DFT results

OH-terminated α-cristobalite SiO2(101) bearing 4.9 single Si–OH groups per square nanometer, O atom (in C6H14O3V; bonded to C and V; one of 2 alike) of the adsorbed product of the step O-H* + VO(OiPr)3 → O-VO(OiPr)2* + iPrOH, surface concentration Γ = 0.61 nm⁻²; PBEsol ΔSCF on r²SCAN+rVV10 geometries (remark: its lab check passed, but had no case like this; the product may have lower forms); O 1s binding energy (referenced to the vacuum level of the adsorbate-free surface, calibrated to one measured line): 537.45 eV; ΔE_B(O 1s) relative to the substrate line: -0.49 eV